Calculated properties

PBEsol gives WMo5Al2 (P-4m2) an elastic constant C33 of 476.7 GPa, an elastic constant C44 of 112.9 GPa, a Poisson's ratio (Hill average) of 0.268, a longitudinal speed of sound in a polycrystal of 6.516 km/s, a transverse speed of sound in a polycrystal of 3.671 km/s and an elastic Debye temperature of 493.7 K.
PBEsol gives V3Ta2TiC6 (P4mm) an elastic constant C33 of 654.1 GPa, an elastic constant C44 of 185.2 GPa, a Poisson's ratio (Hill average) of 0.217, a longitudinal speed of sound in a polycrystal of 8.222 km/s, a transverse speed of sound in a polycrystal of 4.943 km/s and an elastic Debye temperature of 761.1 K.
HSE06 predicts that Ta4AlGe (I422) has an elastic constant C33 of 352.7 GPa, an elastic constant C44 of 167.2 GPa, a Poisson's ratio (Hill average) of 0.259, a longitudinal speed of sound in a polycrystal of 5.217 km/s, a transverse speed of sound in a polycrystal of 2.975 km/s and an elastic Debye temperature of 384.1 K.
PBEsol gives HfRhPt (P6_3/mmc) an elastic constant C33 of 405.4 GPa, an elastic constant C44 of 26.75 GPa, a Drude plasma energy (mean over directions) of 3.692 eV, a Drude plasma energy (in the basal plane) of 3.495 eV, a Drude plasma energy (along c) of 4.058 eV and a resistivity times mean free path, ρλ (mean over directions) of 14.80 10⁻¹⁶ Ω m².